Simulation summary

[r2SCAN] tristrontium aluminate (space group I4/mmm): crystallographic density D_x = 4.83 g/cm³, energy relative to competing phases = 43 meV per atom, E_coh = 5.86 eV per atom
[r²SCAN+rVV10] Cu(C4H4N2)(NO3)2·2H2O (space group C2/c): crystallographic density D_x = 2.20 g/cm³, energy relative to competing phases = 460 meV per atom, E_coh = 4.26 eV per atom
[r2SCAN] orthorhombic VCaO₃ (space group Pnma): crystallographic density D_x = 4.33 g/cm³, energy relative to competing phases = -14 meV per atom, E_coh = 6.08 eV per atom; vs lab value: density 4.291 g/cm³ (perovskite type, X-ray cell volume)
[r²SCAN+rVV10] TlNaS₃ (space group Cmc2₁): crystallographic density D_x = 4.57 g/cm³, energy relative to competing phases = 31 meV per atom, E_coh = 3.06 eV per atom
[r²SCAN+rVV10] Janus SnSeS (space group P3m1): crystallographic density D_x = 5.15 g/cm³, energy relative to competing phases = 14 meV per atom, E_coh = 3.55 eV per atom
[r2SCAN] Sn₃Pd₂Ce (space group Pbcm): crystallographic density D_x = 8.65 g/cm³, energy relative to competing phases = -1 meV per atom, E_coh = 4.35 eV per atom, DOS(E_F) = 0.41 per eV per atom
[r2SCAN] Zr₃P (space group Cmcm): crystallographic density D_x = 6.32 g/cm³, E_coh = 6.03 eV per atom, DOS(E_F) = 0.746 per eV per atom
[r2SCAN] scandium monotelluride (space group Fm3̄m): crystallographic density D_x = 5.61 g/cm³, DOS(E_F) = 0.739 per eV per atom; vs lab value: ScTe (hexagonal, P63/mmc): density 5.65 g/cm³ (298 K)
[r²SCAN+rVV10] rock-salt LiCl (space group Fm-3m): crystallographic density D_x = 2.15 g/cm³, energy relative to competing phases = -2022 meV per atom, E_coh = 3.59 eV per atom; vs lab value: density 2.068 g/cm³ (rock-salt, 298 K), cohesive energy 682 kJ/mol (heats of formation)
[r2SCAN] MgSr₂H₆ (space group P3̄m1): crystallographic density D_x = 3.15 g/cm³, energy relative to competing phases = 5 meV per atom, E_coh = 2.69 eV per atom
[r2SCAN] Pt₂MnSe₆ (space group C2/m): crystallographic density D_x = 7.18 g/cm³, energy relative to competing phases = 14 meV per atom, E_coh = 3.82 eV per atom
[r2SCAN] Pd₂CaAs (space group Pnma): crystallographic density D_x = 7.35 g/cm³, energy relative to competing phases = -6 meV per atom, E_coh = 4.15 eV per atom, DOS(E_F) = 0.40 per eV per atom